Calculated properties

formula	space group	system	method	remark	substitutional energy [eV]
zinc-blende AlP	F-43m	Mo substituting for Al, 1 in 27	WC	doubtful: it includes the strain energy of another functional's geometry	3.1
La6As3TeSe2	P-1	S substitutional on Se (S_Se), 1 in every 6 substituted	DFT (PBEsol)	-	-0.2
Ag2Ga2Se3Te	C2	Sb substitutional on Se (Sb_Se) (site 1 of 2), 1 in every 12 substituted	DFT (PBEsol)	-	1.5
RuSn2	I4/mcm	W substitutional on Sn (W_Sn), 1 in every 16 substituted	DFT (PBEsol)	-	1.9
Mg4Au3Cu	R-3m	Pt substitutional on Au (Pt_Au) (14-fold site), 1 in every 12 substituted	OFR2	doubtful: it includes the strain energy of another functional's geometry	-0.6
Lu4B3C4	P2/m	Se substituting for C (site 2 of 2), 1 in 16	PET-OMat-S (machine-learned potential)	-	0.9
Ca3VN3	Cmcm	Pb substitutional on vanadium (Pb_V), 1 in every 4 substituted	DFT-LDA	doubtful: it includes the strain energy of another functional's geometry	4.4
TaCo2Al	Fm-3m	Pd substitutional on Co (Pd_Co), 1 in every 16 substituted	OFR2	doubtful: it includes the strain energy of another functional's geometry	0.5
HfS3	P21/m	Al substituting for S (site 2 of 3), 1 in 24	optB88-vdW	doubtful: it includes the strain energy of another functional's geometry	0.3
Sn3GeSSe7	P3m1	Bi substitutional on Se (Bi_Se) (site 6 of 7), 1 in every 21 substituted	GAM	doubtful: it includes the strain energy of another functional's geometry	1.0
TiIrCo2	P4/mmm	Hf substituting for Ti, 1 in 8	r2SCAN+SOC	-	0.2
LaAg2Sn	P6_3/mmc	Ge substitutional on Sn (Ge_Sn), 1 in every 8 substituted	r2SCAN meta-GGA	-	0.6
Zr3Ti3Ge2Si	P31m	As substitutional on Ge (As_Ge), 1 in every 12 substituted	DFT (PBEsol)	-	-0.9
ZnS	P3m1	I substituting for S (site 6 of 8), 1 in 24	SOGGA	doubtful: it includes the strain energy of another functional's geometry	2.7
Cu3Au-type PdCu3	-	In substitutional on Cu (In_Cu), 1 in every 24 substituted	SOGGA	doubtful: it includes the strain energy of another functional's geometry	-0.7
β-MgMoO4	C2/m	Cu substituting for Mg (site 1 of 2), 1 in 4	DFT (PBEsol)	-	5.4
Ta6WMo5	C2/m	vanadium substitutional on Mo (site 3 of 3), 1 in every 10 substituted	optPBE-vdW	doubtful: it includes the strain energy of another functional's geometry	0.4
NbS	P3m1	Ce substitutional on Nb (Ce_Nb), 1 in every 18 substituted	WC	doubtful: it includes the strain energy of another functional's geometry	-0.2
Ti5ZnAl2	C2/m	Sn substitutional on Al (Sn_Al), 1 in every 8 substituted	r2SCAN meta-GGA	-	0.4
Ga3AlNP3	Pmm2	Si substitutional on Ga (Si_Ga) (site 3 of 3), 1 in every 12 substituted	DFT (PBEsol)	-	0.8
LaAuZnAs2	P3m1	Ga substituting for Zn, 1 in 9	SevenNet-0 (machine-learned potential)	-	0.1
ZrTiSe4	P2/m	Ga substitutional on Ti (Ga_Ti), 1 in every 4 substituted	vdW-DF-cx	doubtful: it includes the strain energy of another functional's geometry	3.0
Sr2RhGa	R3m	Sn substitutional on Ga (Sn_Ga), 1 in every 7 substituted	HSE06 hybrid DFT	-	0.2
Lu2SiO5	P21/c	Ni substituting for Si, 1 in 4	DFT (PBEsol)	-	8.2